| Compound | Space group | System | Method | Result |
|---|---|---|---|---|
| bixbyite indium oxide | Ia-3 | nearest-neighbor N_O–Ge_In pair, charge +3, spin 1/2, on the In site with 6 O at a mean 2.19 Å, about C1 symmetry, nucleus: In with 5 O at 2.12 to 2.15 Å, 2.88 Å from the atom with the most spin | r2SCAN on HSE06 geometries | quadrupole coupling eQVzz/h of ¹¹⁵In 224 MHz; net spin on the atom (in its Voronoi cell) 0.001 electrons |
| IGZO (InGaZnO4) | P2/m | nearest-neighbor N_O–N_O pair, Ga and Zn ordered in rows, charge +3, spin 1/2, on the O site with 2 Ga and 2 Zn at a mean 1.99 Å and the O site with 1 Ga and 3 In at a mean 2.15 Å, about Cs symmetry, nucleus: In with 5 O at 2.09 to 2.19 Å, 2.96 Å from the atom with the most spin, mean of 2 alike | HSE | quadrupole coupling eQVzz/h of ¹¹⁵In 255 MHz; field-gradient asymmetry η 0.67; net spin on the atom (in its Voronoi cell) 0.005 electrons; net p spin on the atom (in its PAW sphere) 0.001 electrons; net d spin on the atom (in its PAW sphere) 0.001 electrons |